r²SCAN predicts that a Ga atom (neighbours O at 1.86, 1.87, 1.95 and 2.17 Å; H at 1.57 Å; nearest metal Ga at 2.85 Å; 1.58 Å from the defect) at interstitial H (charge -1; as H on metal; nearest metals Ga at 1.6 Å, Ga at 2.8 Å, Ga at 2.9 Å, Ga at 3.0 Å and Ga at 3.2 Å) in amorphous Ga2O3 (remark: not checked against measurements; a learned potential made the glass; usually not the lowest form at this charge; without the cell's charged background, about 0.2 eV higher per unit of positive charge; with the core hole its sign may differ) has an initial-state Ga 1s core-level binding energy shift relative to the Ga average in the defect-free film of -0.48 eV and a ΔEB(Ga 1s, initial state) with respect to the same site in the defect-free cell of -0.84 eV.